compound, symmetry, system, method, remark, result
amorphous Ta2O5 with 4.7 OH per 100 Å² of surface, -, "reaction O-H* + MoCl5 → O-MoCl4* + HCl at a full inhibitor layer of butanethiol (bound by BuSH + OH* → C4H9S* + H2O; 3.1 per nm²), 10 Pa gas pressure, 1.27 nm² cell", transition-state theory on HSE06-D3(BJ)//r2SCAN+rVV10, "not checked against measurements; from a constrained structure, not a true saddle; one patch of a glass that a learned potential made; the reference layer relaxed to a lower form; the slab has a lower form; with estimated vibrations", "log10 of the first-order rate constant for reaction of the adsorbed species, in s⁻¹, at 400 °C 9.1"
gas-phase reaction SiF3Cl → SiF3 + Cl, -, -, a collision-limit estimate on PBE0-D3(BJ), not checked against measurements, log10 of an upper bound on the high-pressure rate constant in s⁻¹ at 200 °C -35.6; log10 of an upper bound on the high-pressure rate constant in s⁻¹ at 300 °C -26.4; log10 of an upper bound on the high-pressure rate constant in s⁻¹ at 400 °C -20.0
"ZrO2, tetragonal, S.G. P42/nmc, cation sites 3.12% Sc and 3.12% Ta", -, "zero pressure, one Zr30ScTaO64 SQS", r²SCAN, not checked against measurements, average ion-clamped dielectric constant ε_∞ 5.08
vitreous SiO2, -, "reaction Si-O + HF → Si-F + H-O of one molecule with one Si-O bond, attack at the Si of one SiO4 unit, 1.65 Å bond picked for low final-state energy, leaving O shared by 2 Si with a bridging angle of 157°", PBE0-D3(BJ) on r2SCAN+rVV10 geometries, not checked against measurements; a learned potential made the glass, reactant complex energy with respect to the isolated molecule and the empty glass -0.13 eV
Al0.67Sc0.33N in the zinc blende structure with beryllium occupying 4.17% of the cation sites and oxygen 4.17% of the anion sites, -, "zero pressure, one Al30Sc16Be2N46O2 SQS", HSE06 on r2SCAN+rVV10 geometries, not checked against measurements, "valence band offset relative to the wurtzite phase (anion-aligned) -0.20 eV; ΔCBM vs. wurtzite, anion alignment -0.74 eV"
"interfacial Nb in the Mo(110)/Ta-TaN(0001) coincidence interface (Ta-terminated TaN, WC structure type)", -, "interfacial solute density of one atom per 1.05 nm², 15:14 surface cells in coincidence at 0.4°, TaN side strained by 1.4% and -0.7%", RPBE, "the same calculation in r2SCAN missed its lab check; an idealized interface, with no sites tried inside the TaN", "Rice-Wang ΔW_sep per solute, solute retained on the cleaved Mo surface (< 0 embrittling) -0.20 eV"
monoclinic hafnium oxide, -, "substitutional Li on the Hf site (Li_Hf), μ_i = μ_i(pure element) for every species", rev-vdW-DF2 with HSE06 band edges, not checked against measurements, "midgap formation energy 6.49 eV; energetically most favorable charge state, Fermi level halfway between VBM and CBM -3 e"
a-In–Ga–Zn–O with cation ratio In:Ga:Zn = 3:1:2, -, "O atom (bonded to 4 In at 2.16 to 2.23 Å), pristine, quenched model 6", r2SCAN with semicore states, such values missed their lab check; a learned potential made the glass, NQCC C_Q for ¹⁷O 2.85 MHz
ScBr(ads) → Sc(ads) + Br(ads) on mixed Al/Sc-terminated Al3Sc(111), -, -, r2SCAN+rVV10//rev-vdW-DF2, this method puts whole depositions too far uphill, reaction energy with each species adsorbed separately 1.03 eV
first transition state in the aqueous cleavage of the Sb-O bond of Sb(OH)2-OSb(OH)2 (a cluster model of the native oxide of a III-V compound of Sb) by OH⁻, -, "3 further explicit waters, etchant at 1 mol/L, associative path; at this point: Sb-O forms and H transfer", B3LYP-D4/C-PCM, -, r(Sb–O_leaving) 2.007 Å; imaginary-mode frequency ν_i (magnitude) 944 cm⁻¹; Sb-O distance (forming bond) 2.534 Å; entering group–reaction centre–leaving group angle 83 deg
low-density amorphous InGaZnO4 (4.75 g/cm³), -, "O atom (bonded to 1 In and 3 Zn; 3.56 Å from the defect) at an O vacancy (charge +2; the missing O was bonded to 1 In, 1 Ga and 1 Zn; nearest metals Zn at 2.3 Å, In at 3.3 Å, Ga at 3.3 Å and In at 3.6 Å)", r²SCAN, "not checked against measurements; a learned potential made the glass; without the cell's charged background, about 0.2 eV higher per unit of positive charge; with the core hole its sign may differ", "O 1s binding energy shift without final-state effects, relative to the O average in the defect-free film 0.88 eV; O 1s binding energy shift in the initial-state approximation, relative to the same atom without the defect 0.12 eV"
amorphous Si3N4 with 4.3 NH2 and 4.3 NH per nm², -, "reaction N-H* + HfI4 → N-HfI3* + HI, 1.16 nm² cell", HSE06-D3(BJ)//r2SCAN+rVV10, not checked against measurements; its edge-sharing tetrahedra may be unusually reactive; one patch of a glass that a learned potential made; other bonds change too; the adsorbed by-product has given its proton to another atom; the slab has a lower form, "ΔE, separated reactants → adsorbed products -2.54 eV; by-product desorption energy 1.17 eV"
a 6-atom Al cluster on monolayer 1T-PtSe2, -, unreacted with the surface, rev-vdW-DF2, "the same calculation in r2SCAN+rVV10 missed its lab check; a larger cell may hold a lower, longer shape; rests on an intact structure that is metastable against reacting with the surface", energy of the heaped or upright form less the flat-lying form -0.05 eV
Ti(NH2)F4(ads) → Ti(NH2)F3(ads) + F(ads) on TiN(100) with mixed N/Ti termination, -, -, optB88-vdW//rev-vdW-DF2, this method puts whole depositions too far uphill, reaction energy with each species adsorbed separately -0.10 eV
gaseous NHSiMe3, -, name: trimethylsilylaminyl radical, PBE0-D3(BJ)//ωB97X-D3(BJ), this method's mean absolute error is over its lab check's limit, adiabatic electron affinity 1.64 eV
Hf single atom + V_S(top) in free-standing 1H-WS2 monolayer, -, "adatom arriving from the upper side, at its relaxed position, 80-atom periodic layer", r2SCAN+rVV10, -, E_HOMO − E_vac (atom side) -5.29 eV; LUMO energy relative to the vacuum level on the atom's side -3.64 eV
OsAl intermetallic, "Pm-3m, #221", interstitial Al (Al_i), r²SCAN, not checked against measurements; uses lower magnetic states in which it wasn't relaxed, effective defect formation energy in the stoichiometric compound at 300 °C 5.88 eV
SiIOC(CH3)(CHC(CH3)(O))* → acac* + SiI* on Ni/Si-terminated NiSi(111), -, acac: acetylacetonate, harmonic transition-state theory on RPBE//rev-vdW-DF2, "the barrier may be too low, as DFT didn't follow the whole path", "log10 of the rate constant of the forward reaction in s⁻¹ at 200 °C 10.3; log10 of the rate constant of the forward reaction in s⁻¹ at 300 °C 11.0; log10 of the rate constant of the forward reaction in s⁻¹ at 400 °C 11.5; log10 k_b (s⁻¹ per site, unit coverages) at 300 °C 3.1"
Si(110) surface with all other sites capped by H, -, "band of the bend of SiH bonded to three Si (2 modes per cell) at the reacting site after the step SiH3* → SiH* + H2(g) (at two bonded surface atoms (Ge-SiH3 and Ge-H)), lateral cell size 1.3 nm²", GGA-PBEsol, the product may have lower forms, intensity-weighted band center in the harmonic approximation 587 cm⁻¹
silicon carbide, "P63mc, #186", "(0001) 1SSF(4,2), 6H, Zhdanov sequence along the outward normal of the Si face", r²SCAN, -, "excess volume per unit fault area, ΔV/A 0.00 Å; change in electron potential energy across the fault in the direction of the cation face 0.000 eV"
reaction MoH2Cp2* → MoH2(Cp)* + (Cp)* on Mo(110) precovered with 1.1 (Cp) per nm², -, simulation cell of 1.75 nm² in the surface plane, r2SCAN+rVV10//rev-vdW-DF2, "the same calculation in rev-vdW-DF2 missed its lab check on clean surfaces' barriers; it may split as it lands; the barrier may be far too high, as the path may not begin at the reactant's lowest pose", activation energy from the adsorbed reactant 0.46 eV
gaseous [CuBr]2, -, name: copper monobromide dimer, ωB97X-D3(BJ), -, zero-point energy correction 0.065 eV
polar orthorhombic (Pca21) Hf0.5Zr0.5O2 with Sc on 12.5% of the cation sites and compensating vacancies on 3.12% of the O sites, -, "(001) film at +2% biaxial strain, one quasi-random Hf14Zr14Sc4O62 cell", GGA-PBEsol, not checked against measurements, a 5.313 Å; lattice constant b 5.138 Å; unit-cell parameter c 5.019 Å
gas-phase oxidative addition Ru(cymene) + SiH4 → RuH(cymene)(SiH3), -, cymene: p-cymene, PW6B95-D3(BJ) on a saddle from the learned potential OrbMol-v2, not checked against measurements; DFT didn't confirm this saddle, saddle-point electronic energy on the singlet PES relative to the reactant asymptote 33.9 kJ mol⁻¹